Calculated properties

DFT-PBEsol predicts that interstitial C at the coincidence interface of tetragonal MoSi2(110) with N-terminated WC-type TaN(0001) (one solute atom per 0.71 nm², matched at 4:9 surface cells, rotated by 0.1°, TaN strained by 2.8% and 2.5%) (remark: the same calculation in r2SCAN missed its lab check; an idealized interface, with no sites tried inside the TaN; the fracture surfaces are metastable) has a Rice-Wang change in work of separation per solute atom, solute on the MoSi2 fracture surface (negative if embrittling) of -0.92 eV.

DD-RSH-CAM predicts that Cd_Ti in tetragonal BaTiO3 in P4mm (remark: the perfect host is probably unstable at 0 K) has a nearest-neighbour Cd–O distance, charge state 0 of 2.16 Å, a Cd dopant offset from the lattice site at q = 0 of 0.08 Å, a nearest-neighbour Cd–O distance, charge state -2 of 2.20 Å and a Cd dopant offset from the lattice site at q = -2 of 0.08 Å.

rev-vdW-DF2 gives substitutional H at the Rh site 0.2 Å below the Al/Rh-terminated RhAl(110) surface (side-of-vacancy site for H, vacancy formation energy included) (remark: this method missed its lab check on pure metals) an E_sub(H_Rh), references ½ H2 gas and solid Rh of 1.21 eV and an energy of the impurity at this site relative to the same kind of site 4.3 Å deep (negative means more stable here) of -1.49 eV.

harmonic transition-state theory on r2SCAN+rVV10//rev-vdW-DF2 gives the reaction H2O* + I* → HI* + OH* on Al/Cu-terminated η2-CuAl(001) (axes b < c < a) (remark: the same calculation in rev-vdW-DF2 missed its lab check on barriers; a lower minimum lies just before the saddle) a log₁₀(k1/s⁻¹), forward step, per site with θ = 1 for each adsorbed reactant, T = 200 °C of 2.8, a log₁₀(k1/s⁻¹), forward step, per site with θ = 1 for each adsorbed reactant, T = 300 °C of 4.8 and a log₁₀(k1/s⁻¹), forward step, per site with θ = 1 for each adsorbed reactant, T = 400 °C of 6.2.